Calculated properties

[r²SCAN] tetragonal burnt lime in #136: calculated smallest direct gap = 3.554 eV [expt.: CaO (phase not stated): smallest direct gap 6.93 eV (85 K, from exciton states)]
[GFN1-xTB (tight binding)] In5PAs4 in I-4m2, -1.2% biaxial strain in the (001) plane: volume = 28 Å³/atom
[GGA-PBEsol] trigonal Sr3SSe2 in #164: formation energy = -2.1 eV/atom
[rVV10] tetragonal BiNbHf2 in #123: volume = 22 Å³/atom
[HSEsol] sphalerite zinc telluride, sheared by +6.75% between the [001] and [110] axes: calculated smallest direct gap = 1.829 eV [expt.: unstrained ZnTe (F-43m): band gap 2.3 eV (bulk)]
[GGA-PBEsol] CsKSe in P42/mmc: electron effective mass = 0.33 m_e
[HSE] NaAgNb6O16 in C2 (remark: doubtful: it includes the strain energy of another functional's geometry): energy of mixing from AgNb3O8 and NaNb3O8 in the C2/c structure = 1.000 meV/atom
[LAK] monoclinic GaAlMg2Li2O6 in #5 (remark: doubtful): hole mass (harmonic mean over directions) = 1.313 m_e